Crystal	Space group	Case	Functional	Result
Au1 Cs1 Se3 U1	Cmcm	-	DFT (r2SCAN)	formation energy per atom -1.3 eV per atom
Ir1 Si2 Ti1 Y2	P-4m2	-	DFT-PBEsol	formation energy per atom -0.9 eV per atom
Hf1 Ir7	Fm-3m	-	GFN1-xTB (tight binding)	volume per atom 16 Å³/atom
Bi1 Ga1 Se4	Cmmm	-	DFT (r2SCAN)	calculated band gap 0.0 eV
La1 N4 Sm3	Pm-3m	under uniaxial strain of -3.6% in the [110] direction, other dimensions fixed	DFT (r2SCAN)	magnetization M 1.9 μB/atom
In4 Pb1 Pd6 Sn1	C2/m	-	DFT (r2SCAN)	formation energy per atom -0.5 eV per atom
C26H10F2N4S2	P-1	pressure: 2 GPa	DFT (LDA)	electron effective mass 1.02 m₀
Hf1 Ir1 O6 Sr2	C2/m	-	AM05	density of electronic states g(E) within roughly 0.2 eV on either side of the Fermi level 0.531 states/eV per atom; spin polarisation in the vicinity of the Fermi level -17.54 %; largest single-site spin moment (m_max) 0.304 Bohr magnetons
PbTiTeO6	P-6c2	-	DFT-PBEsol	formation energy per atom -1.9 eV per atom
MnNi2Li	Fm-3m	-	DFT (r2SCAN)	magnetization M 1.1 μB/atom
Sb3 Sc1 Se4 Te2	-	atomically thin sheet, in-plane uniaxial ε = +1%, ⊥ shortest lattice translation	DFT-PBEsol	electron effective mass 0.16 m₀
Co1 Rh5	P-3m1	(0001) in-plane biaxial strain of +1%, no out-of-plane cell relaxation	DFT (r2SCAN)	density of electronic states g(E) within roughly 0.2 eV on either side of the Fermi level 1.210 states/eV per atom; spin polarisation in the vicinity of the Fermi level -13.99 %; largest single-site spin moment (m_max) 2.195 Bohr magnetons